Calculated properties

According to LDA, the (1 0 0) facet of Ca$_{4}$ZnO$_{5}$ [I4, no. 79] (11.0 Å film) has an ionization potential of 4.40 eV.